DFT results

Rb₂SrSn₂Te₄ (space group C2/m); HSE06 hybrid DFT; calculated lowest direct bandgap: 1.11 eV; bandgap calculated with spin–orbit coupling (SOC): 1.01 eV; calculated lowest direct energy gap with spin–orbit effects: 1.03 eV
SmH₂I (space group R3̄m); HSE06 hybrid DFT (remark: 4f levels left out); calculated lowest direct bandgap: 2.64 eV; bandgap calculated with spin–orbit coupling (SOC): 2.30 eV; calculated lowest direct energy gap with spin–orbit effects: 2.58 eV
CsSmMnSe₃ (space group Cmcm); HSE06 hybrid DFT (remark: 4f levels left out); calculated lowest direct bandgap: 2.92 eV
K₂MnSnTe₄ (space group I4̄2m); HSE06 hybrid DFT; calculated lowest direct bandgap: 1.80 eV; bandgap calculated with spin–orbit coupling (SOC): 1.41 eV
AgNiCo₂F₈ (space group Cmmm); r2SCAN+U; calculated lowest direct bandgap: 0.14 eV
Na₃Ca₃OsO₈ (space group R3̄m); HSE06 hybrid DFT; calculated lowest direct bandgap: 1.28 eV
CsCu₂SbCl₆ (space group R3̄); HSE06 hybrid DFT; calculated lowest direct bandgap: 3.50 eV; bandgap calculated with spin–orbit coupling (SOC): 3.15 eV; calculated lowest direct energy gap with spin–orbit effects: 3.29 eV
Na₂FeSnS₄ (space group I4̄); HSE06 hybrid DFT; calculated lowest direct bandgap: 2.56 eV; bandgap calculated with spin–orbit coupling (SOC): 2.43 eV; vs measured: NaSn0.5Fe0.5S2 (alloy, trigonal, R-3m): band gap = 1.5 eV (powder)